DFT results

Task: estimate the r2SCAN ΔSCF on r2SCAN+rVV10 geometries result for a surface Zr atom (bonded to 6 O and H; 1.6 Å below the adsorbate-free surface's top heavy atom) beside intact adsorbed SiHMe3 on hydroxylated monoclinic ZrO$_{2}$($\bar{1}$11) surface (4.5 bridging OH/nm²) (θ = 0.75 nm⁻²) (remark: its lab check passed, but had no case like this; less sure for a transition metal in a compound).
Answer: XPS chemical shift of Zr 3d5/2 from the substrate component -0.27 eV, initial-state Zr 3d5/2 chemical shift referenced to the substrate signal -0.35 eV and Zr 3d5/2 final-state shift vs. the substrate line 0.08 eV